Simulation summary

When PdAuAl2 (#123) is calculated with r2SCAN+rVV10 (remark: doubtful: it includes the strain energy of another functional's geometry), the energy relative to the P-3m1 structure is -111.9 meV/atom.